Computed values

PBEsol+DMFT run on AlFeCu2 (Fm-3m) (remark: not the ground state) finished: long-time d-shell moment in the paramagnet (maximum over sites) = 2.080 μ_B, largest instantaneous d-shell magnetic moment = 2.416 μ_B
PBEsol+DMFT run on TiMoInC (P63mc) finished: long-time d-shell moment in the paramagnet (maximum over sites) = 0.100 μ_B, largest instantaneous d-shell magnetic moment = 1.752 μ_B, quasiparticle mass enhancement factor m*/mb = 1.101
PBEsol+DMFT run on Zn2CoY3 (P4/mmm), P = 2 GPa finished: long-time d-shell moment in the paramagnet (maximum over sites) = 0.472 μ_B, largest instantaneous d-shell magnetic moment = 1.497 μ_B, quasiparticle mass enhancement factor m*/mb = 1.421
PBEsol+DMFT run on Ni8Pt3Fe (P2/m), (100) biaxial strain, ε = +3% finished: long-time d-shell moment in the paramagnet (maximum over sites) = 2.706 μ_B, largest instantaneous d-shell magnetic moment = 2.897 μ_B
PBEsol+DMFT run on Ni3GeS2 (P63/mmc) finished: long-time d-shell moment in the paramagnet (maximum over sites) = 0.190 μ_B, largest instantaneous d-shell magnetic moment = 1.043 μ_B, quasiparticle mass enhancement factor m*/mb = 1.500
PBEsol+DMFT run on NiVBaP2 (I-4m2), (001) biaxial strain, ε = +2% finished: long-time d-shell moment in the paramagnet (maximum over sites) = 0.787 μ_B, largest instantaneous d-shell magnetic moment = 2.010 μ_B, quasiparticle mass enhancement factor m*/mb = 1.706
PBEsol+DMFT run on ordered Hf0.6Ti0.4O2 (R-3m) finished: long-time d-shell moment in the paramagnet (maximum over sites) = 0.000 μ_B, largest instantaneous d-shell magnetic moment = 1.139 μ_B
PBEsol+DMFT run on AlCo3Ti2 (P4/mmm) finished: long-time d-shell moment in the paramagnet (maximum over sites) = 0.516 μ_B, largest instantaneous d-shell magnetic moment = 1.606 μ_B, quasiparticle mass enhancement factor m*/mb = 1.607
PBEsol+DMFT run on C12H24MnN6O2S4 (P21/c) finished: long-time d-shell moment in the paramagnet (maximum over sites) = 4.780 μ_B, largest instantaneous d-shell magnetic moment = 4.803 μ_B
PBEsol+DMFT run on Cu9Mn2Sb (P4/mmm), P = 3 GPa finished: long-time d-shell moment in the paramagnet (maximum over sites) = 3.566 μ_B, largest instantaneous d-shell magnetic moment = 3.686 μ_B
PBEsol+DMFT run on Al3Ga2NiSc3 (P-62m) finished: long-time d-shell moment in the paramagnet (maximum over sites) = 0.033 μ_B, largest instantaneous d-shell magnetic moment = 0.990 μ_B, quasiparticle mass enhancement factor m*/mb = 1.023
PBEsol+DMFT run on PdNi3Mn (I4mm) finished: long-time d-shell moment in the paramagnet (maximum over sites) = 3.451 μ_B, largest instantaneous d-shell magnetic moment = 3.626 μ_B
PBEsol+DMFT run on Ni2PtCo3 (I41/amd), (001) in-plane biaxial strain of +2.4%, no out-of-plane cell relaxation finished: long-time d-shell moment in the paramagnet (maximum over sites) = 1.340 μ_B, largest instantaneous d-shell magnetic moment = 1.795 μ_B, quasiparticle mass enhancement factor m*/mb = 3.367
PBEsol+DMFT run on SrLaVO4 (Cmcm) finished: long-time d-shell moment in the paramagnet (maximum over sites) = 1.806 μ_B, largest instantaneous d-shell magnetic moment = 2.112 μ_B, quasiparticle mass enhancement factor m*/mb = 6.886
PBEsol+DMFT run on Ni2PtCoFe2 (P4mm) finished: long-time d-shell moment in the paramagnet (maximum over sites) = 2.337 μ_B, largest instantaneous d-shell magnetic moment = 2.651 μ_B
PBEsol+DMFT run on FeMnLa3Sb3O14 (R-3m) finished: long-time d-shell moment in the paramagnet (maximum over sites) = 4.835 μ_B, largest instantaneous d-shell magnetic moment = 4.851 μ_B
PBEsol+DMFT run on D022 Pt3V, [001] axis strained by -3%, remaining dimensions unchanged finished: long-time d-shell moment in the paramagnet (maximum over sites) = 0.596 μ_B, largest instantaneous d-shell magnetic moment = 1.946 μ_B, quasiparticle mass enhancement factor m*/mb = 1.336
PBEsol+DMFT run on Fe2YS6 (P-31m) finished: long-time d-shell moment in the paramagnet (maximum over sites) = 0.356 μ_B, largest instantaneous d-shell magnetic moment = 1.677 μ_B, quasiparticle mass enhancement factor m*/mb = 1.380
PBEsol+DMFT run on Ni2RuCdC (P4/mmm) finished: long-time d-shell moment in the paramagnet (maximum over sites) = 0.107 μ_B, largest instantaneous d-shell magnetic moment = 1.473 μ_B, quasiparticle mass enhancement factor m*/mb = 1.401
PBEsol+DMFT run on L12 PtNi3 (Pm-3m), +1.5% uniaxial strain along [110] finished: long-time d-shell moment in the paramagnet (maximum over sites) = 0.318 μ_B, largest instantaneous d-shell magnetic moment = 1.054 μ_B, quasiparticle mass enhancement factor m*/mb = 1.956
PBEsol+DMFT run on orthorhombic MnCoSi (Pnma) finished: long-time d-shell moment in the paramagnet (maximum over sites) = 2.576 μ_B, largest instantaneous d-shell magnetic moment = 2.980 μ_B
PBEsol+DMFT run on Co2N (Pnnm) finished: long-time d-shell moment in the paramagnet (maximum over sites) = 0.301 μ_B, largest instantaneous d-shell magnetic moment = 1.552 μ_B, quasiparticle mass enhancement factor m*/mb = 1.646
PBEsol+DMFT run on CoPt2W (Cmcm), P = 2 GPa finished: long-time d-shell moment in the paramagnet (maximum over sites) = 0.393 μ_B, largest instantaneous d-shell magnetic moment = 1.500 μ_B, quasiparticle mass enhancement factor m*/mb = 1.364
PBEsol+DMFT run on CoNb2 (P-3m1) finished: long-time d-shell moment in the paramagnet (maximum over sites) = 0.676 μ_B, largest instantaneous d-shell magnetic moment = 1.749 μ_B, quasiparticle mass enhancement factor m*/mb = 1.829
PBEsol+DMFT run on Co2Rh3V3 (Immm), P = 4 GPa finished: long-time d-shell moment in the paramagnet (maximum over sites) = 0.627 μ_B, largest instantaneous d-shell magnetic moment = 1.933 μ_B, quasiparticle mass enhancement factor m*/mb = 1.462
PBEsol+DMFT run on Cr4YC4 (I4/m) finished: long-time d-shell moment in the paramagnet (maximum over sites) = 0.311 μ_B, largest instantaneous d-shell magnetic moment = 1.872 μ_B, quasiparticle mass enhancement factor m*/mb = 1.307
PBEsol+DMFT run on NbHfS4 (P-3m1) finished: long-time d-shell moment in the paramagnet (maximum over sites) = 0.230 μ_B, largest instantaneous d-shell magnetic moment = 1.683 μ_B, quasiparticle mass enhancement factor m*/mb = 1.165
PBEsol+DMFT run on In4AgCo2Ti4 (P2/m) finished: long-time d-shell moment in the paramagnet (maximum over sites) = 0.199 μ_B, largest instantaneous d-shell magnetic moment = 1.655 μ_B, quasiparticle mass enhancement factor m*/mb = 1.233
PBEsol+DMFT run on AgCoLa2 (P21/m), -0.75% [010] uniaxial strain finished: long-time d-shell moment in the paramagnet (maximum over sites) = 0.096 μ_B, largest instantaneous d-shell magnetic moment = 1.446 μ_B, quasiparticle mass enhancement factor m*/mb = 1.129
PBEsol+DMFT run on Ga2Ru4MnMg (P4/mmm), P4/mmm ordering, 67% unlike pairs finished: long-time d-shell moment in the paramagnet (maximum over sites) = 2.783 μ_B, largest instantaneous d-shell magnetic moment = 3.125 μ_B
PBEsol+DMFT run on PdCoFeMn (I-4m2) (remark: not the ground state) finished: long-time d-shell moment in the paramagnet (maximum over sites) = 2.989 μ_B, largest instantaneous d-shell magnetic moment = 3.313 μ_B
PBEsol+DMFT run on FeCr3 (Cmcm), (001) in-plane biaxial strain of -2.4%, no out-of-plane cell relaxation finished: long-time d-shell moment in the paramagnet (maximum over sites) = 1.051 μ_B, largest instantaneous d-shell magnetic moment = 1.996 μ_B, quasiparticle mass enhancement factor m*/mb = 2.034